Simulation summary

crystal; space group; system; method; remark; result; observed
Fe2Mn5CoAl4; I4mm; -; BLYP; -; "density of states within about 0.4 eV of the Fermi level 0.971 states/eV per atom; spin polarisation near the Fermi level -28.10 %; largest spin moment on one atom 2.756 μB"; -
monoclinic Ge1 Si2 Ti3 Zn6; #12; -; HSE12+SOC; -; "density of states within about 0.4 eV of the Fermi level 0.222 states/eV per atom; energy of mixing from TiZn2Si and TiZn2Ge in the P4/mmm structure 1.119 meV/atom"; -
Mn3Co5RuBi3; Imm2; -; r2SCAN; -; "density of states within about 0.4 eV of the Fermi level 0.388 states/eV per atom; spin polarisation near the Fermi level 42.08 %; highest zone-centre vibration of the computed cell 226.7 cm⁻¹; largest spin moment on one atom 3.758 μB; energy of mixing from MnRu2Bi and MnCo2Bi in the Fm-3m structure 11.93 meV/atom"; -
monoclinic Au2 Ga1 Mg2; #12; -; HSE06; -; "density of states within about 0.4 eV of the Fermi level 0.243 states/eV per atom; highest zone-centre vibration of the computed cell 274.9 cm⁻¹"; -
BaSrMg2; P4/mmm; -; vdW-DF3-opt2; -; "density of states within about 0.4 eV of the Fermi level 0.920 states/eV per atom; energy of mixing from BaMg and SrMg in the Pmma structure 5.827 meV/atom"; -
RhSn2; I4/mcm; -; r2SCAN+D3(BJ); doubtful; density of states within about 0.4 eV of the Fermi level 0.371 states/eV per atom; -
fcc gold; -; -; PBEsol; -; "density of states within about 0.4 eV of the Fermi level 0.285 states/eV per atom; Drude plasma energy (mean over directions) 8.930 eV; resistivity times mean free path, ρλ (mean over directions) 8.359 10⁻¹⁶ Ω m²"; plasma energy 8.6 eV (Drude model)
orthorhombic Au2 Eu1 P2 Sr1; #44; with the lattice vectors of SrCaAu₂P₂; PBEsol; -; "density of states within about 0.4 eV of the Fermi level 1.267 states/eV per atom; spin polarisation near the Fermi level 87.89 %; largest spin moment on one atom 6.799 μB"; -
tetragonal Al1 Ni1 Pt2; #123; -; LAK; -; "density of states within about 0.4 eV of the Fermi level 0.447 states/eV per atom; spin polarisation near the Fermi level -51.55 %; largest spin moment on one atom 0.796 μB"; -
trigonal Al2 C4 Mo3 Ta3; #156; -; LDA; -; density of states within about 0.4 eV of the Fermi level 0.577 states/eV per atom; -
V4CrMo5; Amm2; -; PBEsol; -; "density of states within about 0.4 eV of the Fermi level 0.665 states/eV per atom; shear modulus (Hill average) 92.87 GPa; Young's modulus (Hill average) 247.7 GPa; highest zone-centre vibration of the computed cell 305.5 cm⁻¹; energy of mixing from V2Cr3 and V2Mo3 in the I4/mmm structure 19.58 meV/atom; Poisson's ratio (Hill average) 0.334"; -
Sr2MgIn3; Cm; -; PBEsol; -; "density of states within about 0.4 eV of the Fermi level 0.447 states/eV per atom; shear modulus (Hill average) 23.76 GPa; Young's modulus (Hill average) 58.68 GPa; Poisson's ratio (Hill average) 0.235; longitudinal speed of sound in a polycrystal 3.639 km/s; transverse speed of sound in a polycrystal 2.142 km/s"; -
orthorhombic Li2 Na1 S1 Se8; #44; -; r2SCAN+D3(BJ)-ATM; -; density of states within about 0.4 eV of the Fermi level 0.261 states/eV per atom; -
tetragonal Co2 Pd1 Pt5; #139; -; r2SCAN; -; "density of states within about 0.4 eV of the Fermi level 0.809 states/eV per atom; spin polarisation near the Fermi level -22.33 %; highest zone-centre vibration of the computed cell 236.4 cm⁻¹; largest spin moment on one atom 2.278 μB"; -
orthorhombic Al1 Hf2 Rh6 Sc3; #71; (010) plane strained biaxially by -1.2%; PBEsol; -; "density of states within about 0.4 eV of the Fermi level 0.614 states/eV per atom; energy relative to the unstrained cell 1.734 meV/atom; mean in-plane stress, positive in tension -0.721 GPa"; -
CrPt2Ni; P4/mmm; -; MS1; -; "density of states within about 0.4 eV of the Fermi level 0.808 states/eV per atom; spin polarisation near the Fermi level 25.16 %; largest spin moment on one atom 2.918 μB"; -